First-principles data

clean W(110) vs. a-Si₃N₄, σ(NH₂) = 4.3 nm⁻², σ(NH) = 4.3 nm⁻², initial uptake of HfCl4 after the inhibitor thiophene (100 Pa; a layer with a one-molecule gap in each cell wherever it stays), P_prec = 10 Pa by transition-state theory on optB88-vdW//r²SCAN+rVV10 (no better than guessing on published processes) (remark: r2SCAN+rVV10 missed its lab check on sticking probabilities; first steps on ideal surfaces, not a film's selectivity; one patch of a glass that a learned potential made; the slab has a lower form; this approach missed its lab check on selectivity; uptake on Si3N4 may be too high; uptake on W(110) may be too high) => decadic logarithm of the uptake rate ratio r(W(110))/r(Si₃N₄) at 150 °C 0.0, decadic logarithm of the uptake rate ratio r(W(110))/r(Si₃N₄) at 250 °C 0.0